DFT (PBEsol) gives Y on Ru's site at the basal ⟨a⟩ edge dislocation in Ru (P63/mmc) (Burgers vector 1/3⟨11-20⟩, line along ⟨1-100⟩, glide plane (0001), one defect per 9.3 Å of line) a nearest-neighbor distance of Y in the bulk of 2.73 angstrom and a net charge on the yttrium atom from Löwdin population analysis, in the bulk of -0.29 e.
DFT (PBEsol) predicts that Y solute substituting for Rh at the 60° dislocation with Burgers vector 1/2⟨110⟩ in Rh (elemental rhodium) (Fm-3m, #225) (Burgers vector 1/2⟨110⟩, line along ⟨110⟩, glide plane (111), one defect per 8.0 Å of line) has a shortest interatomic distance to Y at the core of 2.69 angstrom, a Loewdin partial charge of the yttrium atom at the dislocation core of -0.10 e, a distance from the dislocation core center to the most stable site of 3.0 angstrom and a ΔV/V (Voronoi) of its most favorable site in the clean core of 7.3 %.